First-principles data

| compound | case | theory | remark | result |
|---|---|---|---|---|
| methylated amorphous SiO2 (a model of SiOCH), with 2.8 Si-CH3 and 1.4 OH per nm² | reaction O-H* + Ru(acac)2(CO)2 → O-Ru(acac)(CO)2* + Hacac (Ru(acac)2(CO)2 = bis(acetylacetonato)dicarbonylruthenium) at a full inhibitor layer of (dimethylamino)trimethylsilane (bound by SiMe3(NMe2) + H* → SiC3H9* + C2H7N; 0.7 per nm²), 1.45 nm² cell, gas at 10 Pa | transition-state theory on ωB97M-V//r2SCAN+rVV10 | not checked against measurements; from a constrained structure, not a true saddle; one patch of a glass that a learned potential made; the slab may have a lower form; the top may be a constrained point on the way into the layer; with estimated vibrations | Arrhenius activation energy of the surface reaction starting from the adsorbed state at 250 °C 1.61 eV; log10 of the rate constant from the adsorbed state in s⁻¹ at 250 °C -3.8; log10 of the rate constant of the reverse reaction in s⁻¹ at 250 °C 9.1; log10 of the reactive sticking probability at 250 °C -16.1 |
| pristine TiN(100) | tricarbonyl(cycloheptatriene)molybdenum adsorbed on a full inhibitor layer of pyridine (bound by pyridine → C5H4N* + ½ H2; 4.5 per nm²), less one molecule per cell,, 1.78 nm² cell | transition-state theory on optB88-vdW//r2SCAN+rVV10 | not checked against measurements; its electronic state is in doubt; with estimated vibrations | log10 of the rate constant for non-dissociative desorption in s⁻¹ at 150 °C 10.4; log10 of the rate constant for non-dissociative desorption in s⁻¹ at 250 °C 11.8; log10 of the rate constant for non-dissociative desorption in s⁻¹ at 350 °C 12.8 |
| a-HfO2 slab with 6.7 surface OH per nm² | trichloro(cyclopentadienyl)hafnium adsorbed on a full inhibitor layer of acetic acid (bound by AcOH + OH* → C2H3O2* + H2O; 6.7 per nm²), 1.19 nm² cell | r2SCAN+rVV10 | not checked against measurements; one patch of a glass that a learned potential made | non-dissociative adsorption energy (negative if bound) -1.13 eV |
| pristine Cu(111) | HfCl4 adsorbed on a full inhibitor layer of pinacolborane (bound by HBpin → BC6H12O2* + ½ H2; 2.7 per nm²), 1.48 nm² cell | rev-vdW-DF2//r2SCAN+rVV10 | not checked against measurements | non-dissociative adsorption energy (negative if bound) -0.30 eV |
| pristine W(110) | reaction Mo(CO)6 → Mo(CO)6* (between the inhibitors) at a full inhibitor layer of (dimethylamino)dimethyl(octyl)silane (bound by SiMe2(nOct)(NMe2) → SiC11H26N* + CH3*; 1.3 per nm²), 1.48 nm² cell | optB88-vdW//r2SCAN+rVV10 | not checked against measurements; the inhibitors move aside, over an unknown barrier; the top may be a constrained point on the way into the layer | TS energy relative to separated reactants -0.15 eV; activation barrier from the adsorbed state 0.69 eV |
| bare Ru(0001) | reaction Hf(NMe2)4 → C8H23HfN4* + H* (by C-H scission; Hf(NMe2)4 = tetrakis(dimethylamido)hafnium) at a full inhibitor layer of 1,2-ethanedithiol (bound by ethanedithiol → C2H5S2* + ½ H2; 3.2 per nm²), less one molecule per cell,, 1.57 nm² cell | rev-vdW-DF2//r2SCAN+rVV10 | not checked against measurements | TS energy relative to separated reactants -0.05 eV; activation barrier from the adsorbed state 0.90 eV; transition-state energy difference between the inhibited and uninhibited surfaces (inhibited − uninhibited, each at its best site) 2.78 eV; ΔE_rxn (separated reactants → adsorbed products) -0.83 eV |